DFT results

formula & symmetry & case & theory & remark & result & observed \\
\hline
HfTi$_2$N$_3$ & No. 164 & neutral N-site vacancy (VN) (next to 3 Hf and 3 Ti), 24-atom cell, from the pure elements & PET-OMAD-S (machine-learned potential) & - & formation energy 3.1 eV & - \\
VTa2NbC4 & Pmm2 & neutral V vacancy, 32-atom cell, from the pure elements & r²SCAN & - & formation energy 3.8 eV & - \\
Au$_3$CuIn$_2$ & No. 99 & Ag replacing Au (AgAu) (next to 1 Au, 4 Cu and 5 In), 1 in 12 & r²SCAN & - & density of states within about 0.4 eV of the Fermi level 0.293 states/eV per atom & - \\
epsilon-TaN(10$\bar{1}$0) slab & No. 189 & 6.0 Å film & r²SCAN & - & density of states within about 0.2 eV of the Fermi level 0.372 states/eV per atom & - \\
GaScO$_3$ & No. 12 & - & GGA-PBE & - & mean distance from Sc to its 6 nearest neighbours 2.138 Å & - \\
RuRh & No. 123 & - & GGA-PBE & - & elastic Debye temperature 529.3 K & - \\
lautite (CuAsS) & No. 62 & P replacing S (PS), 1 in 8 & DFT-LDA & doubtful: it includes the strain energy of another functional's geometry & substitution energy 0.8 eV & - \\
ZB GaAs & - & Bi replacing As (BiAs), 1 in 16 & HSE06@PBE & - & calculated widest gap near the Fermi level 0.959 eV; calculated gap between filled and empty levels 0.959 eV & undoped GaAs (F-43m): band gap 1.4 eV (300 K) \\
trigonal Te & No. 152 & neutral H interstitial ($\mathrm{H_{i}}$), 27-atom cell, from the pure elements & SevenNet-l3i5 (machine-learned potential) & - & formation energy 0.6 eV & - \\
ordered In$_{0.4}$Ga$_{0.6}$P$_{0.2}$As$_{0.8}$(11$\bar{2}$0) slab & No. 160 & 4.1 Å film & GGA-PBEsol & - & ionization potential 5.3 eV & - \\
WMoSe4 & P-6m2 & Sb substituting for W, 1 in 4 & HSE & - & net spin moment of the cell 1 μB; largest spin moment on one atom 0.263 μB & - \\
SnSSe & No. 6 & - & HSE06@PBE & - & calculated smallest direct gap 1.613 eV & - \\
Sc2MgS4 & Fd-3m & - & GGA-PBEsol & - & bulk modulus 75 GPa & - \\
claudetite I (As$_2$O$_3$) & - & 2D form, 2 layers & HSE06@PBE & - & electron affinity 1.7 eV & - \\
TaWSi4 & - & (010) film, about 8 Å thick ({001} on the underlying tetragonal axes), with As for the outermost Si & r²SCAN & doubtful & density of states within about 0.2 eV of the Fermi level 0.401 states/eV per atom & - \\
Bi$_3$SbPO$_4$Cl & No. 1 & - & HSE06@PBE & - & calculated band gap 1.6 eV & - \\
L10 PdPt & P4/mmm & - & r²SCAN & doubtful & density of states within about 0.4 eV of the Fermi level 1.477 states/eV per atom & - \\
ZrO$_2$ & No. 29 & - & DFT-LDA & doubtful: it includes the strain energy of another functional's geometry & formation energy -3.9 eV per atom & ZrO2 (phase not stated): formation enthalpy -259 kcal/mol (298 K) \\
YTaO$_4$ & No. 4 & neutral native Y interstitial ($\mathrm{Y_{i}}$), 24-atom cell, from the pure elements & r²SCAN & doubtful: it includes the strain energy of another functional's geometry & formation energy 3.5 eV & - \\
Al7P2As5 & R3m & Hg substituting for Al (site 7 of 7), 1 in 28 & AM05 & doubtful: the moment doesn't fit the electron count, so bands are partly filled on this k-mesh & net spin moment of the cell 0.556 μB; largest spin moment on one atom 0.070 μB & - \\
ordered Zr$_{0.5}$Ti$_{0.5}$SSe & No. 156 & neutral S-site vacancy (VS) (next to 3 Ti), under -3% of biaxial strain in the (0001) plane, 24-atom cell & DFT-LDA & doubtful: the moment doesn't fit the electron count, so bands are partly filled on this k-mesh & net spin moment of the cell 0.956 μB; largest spin moment on one atom 0.249 μB & - \\
ordered Mg$_{0.1}$Zn$_{0.1}$Cd$_{0.8}$Se & No. 6 & - & PET-OMAD-S (machine-learned potential) & - & volume 27 Å³ per atom & - \\
Bi$_4$InSbTe$_9$ & No. 8 & 2D form, 2 layers & vdW-DF-cx & - & calculated smallest direct gap 0.544 eV & - \\
ordered W$_{0.5}$Mo$_{0.5}$SSe & No. 187 & Fe replacing Mo (FeMo), 1 in 4 & PBE+D3(BJ) & - & lattice constant a 3.218 Å; lattice constant c 12.33 Å; mean distance from the doped site to its 6 nearest neighbours 2.345 Å; change in volume per atom -0.467 % & - \\
GaAl3N3P & P3m1 & neutral Al-on-Ga antisite, 32-atom cell, from the pure elements & GGA-PBE & - & formation energy -1.8 eV & - \\
Sn4SeS7 & - & sheet & PET-MAD-S 1.6+D3(BJ) (machine-learned potential) & - & mean in-plane Young's modulus of the sheet 67.76 N/m & - \\
Rh(1 1 1) slab & No. 225 & 10.9 Å film & GGA-PBEsol & - & surface energy 2.4 J/m² & - \\
4H-SnS$_2$ & - & 2D form, 3 layers & HSEsol & - & electron affinity 5.2 eV & SnS2 (P-3m1): electron affinity 4.16 eV (single crystal, 300 K, slight surface contamination, possible band bending, XPS and IPES) \\
Ta$_2$Si & No. 140 & neutral Si antisite on the Ta site (SiTa), 24-atom cell & GGA-PBE & - & density of states within about 0.4 eV of the Fermi level 0.582 states/eV per atom & - \\
ordered YAlGe$_{0.5}$Si$_{0.5}$(0 1 0) slab & No. 38 & 4.0 Å film & SevenNet-0 (machine-learned potential) & - & surface energy 1.1 J/m² & - \\
MoSeS & - & 2D form & Stillinger-Weber (force field) & doubtful: the cell and its end members may not have kept one structure & energy of mixing from MoSe2 and MoS2 as such sheets 13.62 meV/atom & - \\
Ga$_3$P$_2$Sb(0 1 0) slab & No. 44 & 6.1 Å film & MACE-MPA-0+D3(BJ) (machine-learned potential) & - & surface energy 1.0 J/m² & - \\